Calculated properties

CaMgO2 (P2/m) / r²SCAN / density: 3.17 g/cm³ / energy above competing phases: 92 meV/atom / cohesive energy: 5.37 eV/atom
Sc3Al5O12 (Ia-3d) / r²SCAN / density: 3.86 g/cm³ / energy above competing phases: 27 meV/atom / cohesive energy: 6.69 eV/atom
Ni3TlPbS2 (R-3m) / r²SCAN / density: 8.85 g/cm³ / energy above competing phases: 2 meV/atom / cohesive energy: 3.90 eV/atom / states at Fermi level: 0.51 per eV per atom
WGa (C2/m) / r²SCAN / density: 11.61 g/cm³ / energy above competing phases: 74 meV/atom / cohesive energy: 5.39 eV/atom / states at Fermi level: 0.21 per eV per atom
Ag2HfVO5 (C2/c) / r²SCAN+U / density: 7.03 g/cm³ / energy above competing phases: 33 meV/atom
Cu4MgO3 (P2/c) / r²SCAN / density: 5.66 g/cm³ / energy above competing phases: 62 meV/atom / cohesive energy: 4.29 eV/atom
FeCuC (C2/m) / r²SCAN / density: 6.50 g/cm³ / energy above competing phases: 102 meV/atom / cohesive energy: 5.29 eV/atom / states at Fermi level: 0.30 per eV per atom
Cu3Ge2Sb5 (R-3m) / r²SCAN+rVV10 / density: 6.68 g/cm³ / energy above competing phases: 38 meV/atom / cohesive energy: 3.41 eV/atom / states at Fermi level: 0.18 per eV per atom
W3O5 (P-3m1) / r²SCAN / density: 10.53 g/cm³ / energy above competing phases: 103 meV/atom / cohesive energy: 6.63 eV/atom
ScC3N5 (P1) / r²SCAN+rVV10 / density: 1.89 g/cm³ / energy above competing phases: 51 meV/atom / cohesive energy: 6.21 eV/atom / states at Fermi level: 0.00 per eV per atom
Ba4TiNb3O12 (Im-3m) / r²SCAN / density: 6.55 g/cm³ / energy above competing phases: 2 meV/atom / cohesive energy: 6.51 eV/atom / states at Fermi level: 0.25 per eV per atom
TiWO5 (P-1) / r²SCAN+rVV10 / density: 6.69 g/cm³ / energy above competing phases: 17 meV/atom / cohesive energy: 6.70 eV/atom